First-principles data

According to r2SCAN, CsLi2BiBr6 (R-3, rhombohedral) ((10-10) in-plane biaxial strain of -1%) has a calculated energy band gap of 3.8 eV.

At the PET-OMAD-S (machine-learned potential) level, zincblende germanium carbide (F-43m, cubic) shows a K0 of 178 GPa.

According to optB88-vdW, TiAuB (Cmcm, orthorhombic) has a volume per atom of 13 A^3/atom.

According to PBEsol, Cr3Si-type V3Pt ((001) in-plane biaxial strain of +2.4%) (remark: without LO-TO splitting) has a top zone-centre optical mode of 282 cm⁻¹.

According to HSE06, Al3AsSb2 (I-4m2, tetragonal) (uniaxially strained by +3% along [001], zero transverse strain) has a calculated energy band gap of 1.5 eV.

At the DD-RSH-CAM level, Na2SrOsO6 (Fm-3m, cubic) shows a calculated Eg^dir of 2.606 eV.

According to PET-OMat-S (machine-learned potential), RbLaSnBr6 (P312, trigonal) has a volume per atom of 44 A^3/atom.

At the PET-MAD-S 1.6 (machine-learned potential) level, Ti3GeN2 (P63/mmc, hexagonal) shows a modulus of rigidity (Hill average) of 111.3 GPa, a Young's modulus (Voigt–Reuss–Hill average) of 278.3 GPa, a C11 of 305.6 GPa, a C12 of 104.8 GPa, a C13 of 131.3 GPa and a C33 of 328.4 GPa.

At the PBEsol level, Ni5Al3 (Cmmm, orthorhombic) ((010) in-plane biaxial strain of +1%) shows a volume per atom of 11 A^3/atom.

According to HSE06, ScGaAlN3 (I4mm, tetragonal) (uniaxially strained by +1.6% along [001], zero transverse strain) has a calculated Eg^dir of 2.017 eV.

According to PBEsol, CsNaMg2SbAs (Imm2) has a calculated energy band gap of 0.8 eV.

At the BLYP level, Mg3Sb2O8 (R-3m) shows an electron effective mass m* of 0.31 m₀.

According to HSE12s, V3S2 (I4/mmm, tetragonal) (at 3 GPa) has a calculated energy band gap of 0.0 eV.

According to optB88-vdW, ScBiSb2Se2Te4 (Pm, monoclinic) has an electron effective mass m* of 0.24 m₀.

At the HSEsol level, BaMnAs (P4/nmm) (remark: doubtful: it relaxed to a cell whose proportions differ from the given one's by over 8%) shows a net magnetic moment μ of 1.3 μB per atom.

According to PBEsol, Na2HgSe2 (I4/mmm, tetragonal) ((001) in-plane biaxial strain of -1.6%) has a one-third of the trace of the high-frequency dielectric tensor of 4.728 and an isotropically averaged refractive index n(λ → ∞) of 2.175.